Simulation summary

HSE06 hybrid DFT predicts that migration of the Ni interstitial in alpha-quartz GeO₂ (path: the lowest for long-range travel along one line, charge +2) (remark: a rival form or path lies close; not checked against measurements) has an activation volume for migration (positive when the barrier increases with pressure) of 4.2 Å³.